Simulation summary

rev-vdW-DF2 gives the decomposition of surface-bound N2H4 to surface-bound NH2NH and hydrogen adatom on Pt(111) a N–H distance in the transition state, breaking bond of 1.57 Å, a TS imaginary mode frequency with a frozen slab (absolute value) of 689 cm^-1, a net Bader charge of the adsorbate at the transition state of 0.17 e and a ZPE difference between transition state and initial state of -0.18 eV.
rev-vdW-DF2 gives the elementary step (CH3)3CNH2(ad) → (CH3)3CNH(ad) + H(ad) on acac-modified Mo(110) (ligand density 2.3 nm⁻²) (1.75 nm² cell, acac: acetylacetonate) (remark: the layer has a lower arrangement that the search missed; the barrier may be too high, as the path starts above the reactants' lowest state) a N–H distance in the transition state, breaking bond of 1.41 Å, a TS imaginary mode frequency with a frozen slab (absolute value) of 1313 cm^-1, a net Bader charge of the adsorbate at the transition state of -0.32 e and a ZPE difference between transition state and initial state of -0.20 eV.
rev-vdW-DF2 gives the dissociation of adsorbed HN(CH3)2 into adsorbed N(CH3)2 and H on the Si/Ti-terminated Ti5Si3(0001) surface (remark: the program warned about an electronic state) a N–H distance in the transition state, breaking bond of 1.37 Å, a TS imaginary mode frequency with a frozen slab (absolute value) of 1274 cm^-1, a net Bader charge of the adsorbate at the transition state of -0.47 e and a ZPE difference between transition state and initial state of -0.22 eV.
rev-vdW-DF2 gives CHNH2* → CHNH* + H* on θ-CuAl2(101) (Al/Cu-terminated) a N–H distance in the transition state, breaking bond of 1.48 Å, a TS imaginary mode frequency with a frozen slab (absolute value) of 1223 cm^-1, a net Bader charge of the adsorbate at the transition state of -1.26 e and a ZPE difference between transition state and initial state of -0.22 eV.
rev-vdW-DF2 gives N2H4* → NH2NH* + H* on Ru(0001) precovered with 2.9 PF3/nm² (cell cross-section 1.02 nm^2) a N–H distance in the transition state, breaking bond of 1.55 Å, a TS imaginary mode frequency with a frozen slab (absolute value) of 1098 cm^-1, a net Bader charge of the adsorbate at the transition state of -0.10 e and a ZPE difference between transition state and initial state of -0.27 eV.
rev-vdW-DF2 predicts that the reaction CHCHNH* → CHCHN* + H* on Al-terminated Ni2Al3(10-11) has a N–H distance in the transition state, breaking bond of 1.48 Å, a TS imaginary mode frequency with a frozen slab (absolute value) of 1552 cm^-1, a net Bader charge of the adsorbate at the transition state of -2.42 e and a ZPE difference between transition state and initial state of -0.24 eV.